Calculated properties

* Ag3Ca6N [P21/c]: r²SCAN average QTAIM charge of Ca 1.31 e, average QTAIM charge of Ag -1.92 e, average QTAIM charge of N -2.13 e
* BaMg2Si2Sr [P4mm]: r²SCAN compression modulus 40 GPa
* NbRhPt4 [C2/m]: r²SCAN C46 -29.0 GPa
* Cu4NiPd [P4/mmm]: r²SCAN (remark: metallic, and in good metals electrons carry most of the heat) κel at 300 K from the Wiedemann–Franz relation 270 W/(m K), Pugh's ratio B/G 4.18, longitudinal speed of sound 4.88 km/s, transverse sound velocity 2.08 km/s, average sound velocity 2.35 km/s, characteristic Debye temperature Θ 307 K, κ_min 0.97 W/(m K)